Computed values

compound & method & breaking Si-C bond distance at the TS [Å] & magnitude of the imaginary frequency at the transition state in the rigid-slab approximation [cm^-1] & net Bader charge on the adsorbate in the activated complex [e] & ZPE(TS) − ZPE(reactant state) [eV] \\
\hline
cyclo[CH(SiH)CHCHCHCH]* dissociation to (Cp)* and SiH* over the Si-terminated hexagonal MoSi$_{2}$(10-11) surface & rev-vdW-DF2 & 2.89 & 114 & -0.83 & -0.05 \\
splitting of cyclo[CH(SiH$_{2}$)CHCHCHCH]* into cyclopentadienyl* and SiH$_{2}$* on CsCl-type RuSi(110) with mixed Ru/Si termination & rev-vdW-DF2 & 2.88 & 52 & 0.05 & -0.06 \\